{"formula": "CuZn(SeO3)2", "sg": "P21/c, no. 14", "xc": "r2SCAN+U", "formation energy per atom [eV per atom]": -1.0}
{"formula": "In2S3", "sg": "R-3c", "xc": "r2SCAN shifted to the HSE06 gap", "ordinary index no at 589 nm (E ⊥ c)": 3.02, "RI at 589 nm (along c)": 3.07, "experiment": "In2S3 (γ, P-3m1): refractive index = 3.06 (300 K, As-doped)"}
{"formula": "C7H10N2O6", "sg": "P21", "xc": "r2SCAN+rVV10", "formation energy per atom [eV per atom]": -0.6}
{"formula": "K2Np3VO12", "sg": "C2/m, no. 12", "xc": "r2SCAN", "V magnetic moment [μ_B]": 0.72}
{"formula": "La5RuGa2", "sg": "Pbam, no. 55", "xc": "r2SCAN", "Ga NQCC (absolute value) [MHz]": 9.14, "highest nuclear quadrupole resonance frequency of gallium [MHz]": 5.27}
{"formula": "Rb2SnTe3", "sg": "P-1", "xc": "r2SCAN+rVV10", "electron m* at 18° relative to the c axis [m₀]": 0.97, "electron effective mass at 18° from [11−1] [m₀]": 1.2, "electron effective mass at 16° from [1−10] [m₀]": 2.8}
{"formula": "Sr2PtZn7", "sg": "P-4m2, no. 115", "xc": "r2SCAN", "width of the photon-energy range with hyperbolic dispersion [eV]": 0.00, "interband ε2 averaged over 800–2500 nm": 43}
{"formula": "U6Co12Ge4C", "sg": "Im-3m, no. 229", "xc": "r2SCAN", "ħω_p [eV]": 1.77, "rms electron group velocity at EF [×10⁵ m/s]": 1.20, "figure of merit ρ0λ [×10⁻¹⁶ Ω m²]": 22.1, "spin polarization of the current [%]": 27}